{"formula": "monoclinic Ag4SeTe", "sg": "C2/c, No. 15", "xc": "r²SCAN", "field gradient Vzz (Te) [×10²¹ V/m²]": -11.2, "field gradient's asymmetry (Te)": 0.58, "field gradient Vzz (Se) [×10²¹ V/m²]": -11.9, "field gradient's asymmetry (Se)": 0.69}
{"formula": "trigonal F6Na2Tc", "sg": "P-3m1, No. 164", "xc": "r²SCAN", "field gradient Vzz (Na) [×10²¹ V/m²]": -0.38, "field gradient's asymmetry (Na)": 0.00, "quadrupole coupling size (Na) [MHz]": 0.949, "highest NQR line (Na) [MHz]": 0.475, "field gradient Vzz (Tc) [×10²¹ V/m²]": 2.37, "field gradient's asymmetry (Tc)": 0.00}
{"formula": "monoclinic BiLa2Se6Tl3", "sg": "C2/m, No. 12", "xc": "r2SCAN+rVV10", "field gradient Vzz (La) [×10²¹ V/m²]": 3.69, "field gradient's asymmetry (La)": 0.13, "quadrupole coupling size (La) [MHz]": 18.4, "highest NQR line (La) [MHz]": 3.93, "field gradient Vzz (Bi) [×10²¹ V/m²]": -7.81, "field gradient's asymmetry (Bi)": 0.27}
{"formula": "MnPa2Se6", "sg": "P21/c", "xc": "r²SCAN", "field gradient Vzz (Mn) [×10²¹ V/m²]": 1.93, "field gradient's asymmetry (Mn)": 0.25, "quadrupole coupling size (Mn) [MHz]": 15.4, "highest NQR line (Mn) [MHz]": 4.55}
{"formula": "monoclinic Cu3F12K2Zr", "sg": "C2, No. 5", "xc": "r2SCAN+U", "field gradient Vzz (K) [×10²¹ V/m²]": 0.75, "field gradient's asymmetry (K)": 0.68, "quadrupole coupling size (K) [MHz]": 1.10, "highest NQR line (K) [MHz]": 0.591, "field gradient Vzz (Zr) [×10²¹ V/m²]": -1.75, "field gradient's asymmetry (Zr)": 0.86}
{"formula": "tetragonal HfIn2Pd9", "sg": "P4/mmm, No. 123", "xc": "r²SCAN", "field gradient Vzz (Hf) [×10²¹ V/m²]": -0.53, "field gradient's asymmetry (Hf)": 0.00, "quadrupole coupling size (Hf) [MHz]": 42.8, "highest NQR line (Hf) [MHz]": 9.18, "field gradient Vzz (In) [×10²¹ V/m²]": 0.88, "field gradient's asymmetry (In)": 0.00}
{"formula": "monoclinic GaLa4Ru", "sg": "C2/c, No. 15", "xc": "r²SCAN", "field gradient Vzz (Ru) [×10²¹ V/m²]": 14.9, "field gradient's asymmetry (Ru)": 0.13, "quadrupole coupling size (Ru) [MHz]": 166, "highest NQR line (Ru) [MHz]": 49.6, "field gradient Vzz (Ga) [×10²¹ V/m²]": 4.91, "field gradient's asymmetry (Ga)": 0.46}
{"formula": "triclinic Cr3Mg2O8", "sg": "P-1, No. 2", "xc": "r2SCAN+U", "field gradient Vzz (Mg) [×10²¹ V/m²]": 1.18, "field gradient's asymmetry (Mg)": 0.41, "quadrupole coupling size (Mg) [MHz]": 5.69, "highest NQR line (Mg) [MHz]": 1.65}
{"formula": "trigonal Fe2K3NaO8", "sg": "P-3m1, No. 164", "xc": "r2SCAN+U", "field gradient Vzz (Na) [×10²¹ V/m²]": -0.36, "field gradient's asymmetry (Na)": 0.01, "quadrupole coupling size (Na) [MHz]": 0.913, "highest NQR line (Na) [MHz]": 0.456, "field gradient Vzz (Fe) [×10²¹ V/m²]": 0.76, "field gradient's asymmetry (Fe)": 0.03}
{"formula": "orthorhombic NiRb2S4V", "sg": "Fddd, No. 70", "xc": "r2SCAN+rVV10", "field gradient Vzz (Rb) [×10²¹ V/m²]": 2.64, "field gradient's asymmetry (Rb)": 0.96, "quadrupole coupling size (Rb) [MHz]": 8.52, "highest NQR line (Rb) [MHz]": 4.87, "field gradient Vzz (Ni) [×10²¹ V/m²]": -14.0, "field gradient's asymmetry (Ni)": 0.22}
{"formula": "Sc2Pt4Ga3", "sg": "C2/m", "xc": "r²SCAN", "field gradient Vzz (Sc) [×10²¹ V/m²]": 4.79, "field gradient's asymmetry (Sc)": 0.01, "quadrupole coupling size (Sc) [MHz]": 25.5, "highest NQR line (Sc) [MHz]": 5.46}
{"formula": "RbTlZrTe3", "sg": "P21/m", "xc": "r2SCAN+rVV10", "field gradient Vzz (Zr) [×10²¹ V/m²]": -2.43, "field gradient's asymmetry (Zr)": 0.02, "quadrupole coupling size (Zr) [MHz]": 10.3, "highest NQR line (Zr) [MHz]": 3.10}